Calculated properties

formula  symmetry  system  theory  remark  result
Pt₂PdTe₆  P-31m  -  PET-OMat-S (machine-learned potential)  doubtful: it includes the strain energy of another functional's geometry  heat of formation -0.39 eV atom⁻¹
Sc3IrGa5  P31m  neutral Ga vacancy (9-fold site), 27-atom cell, from the pure elements  PBEsol  -  defect formation enthalpy ΔHf 2.06 eV
CaMg5Ga2  Immm  (100) surface, 10.1 Å film  r²SCAN  doubtful  density of states within about 0.2 eV of the Fermi energy 0.379 states/eV per atom
TaNb₂Mo₂Si₁₀  Fmmm  neutral Si vacancy defect (v_Si) (next to 2 Mo, 5 Si and 3 Ta), supercell of 45 atoms  r²SCAN  -  density of states within about 0.4 eV of the Fermi energy 0.329 states/eV per atom